ordered Ge0.5Si0.5O2 (P3), P3 order with 62% unlike pairs by PBE -> atomic volume 17 Å³/atom
Ga2InSb3 (Cmc2_1) by SevenNet-l3i5 (machine-learned potential) -> atomic volume 32 Å³/atom